Computed values

Formula; System; Method; Shortest bond from adsorbate Ru to surface Ru [Å]; Shortest bond from adsorbate C to surface Ru [Å]; Longest Ru-C bond length within the adsorbate [Å]; Longest C-C bond length within the adsorbate [Å]; C-O bond length within the adsorbate [Å]
Ru(dmbd)(CO) adsorbed on Ru(0001); dmbd: 2,3-dimethylbutadiene; rev-vdW-DF2; 2.42; 2.10; 2.23; 1.52; 1.19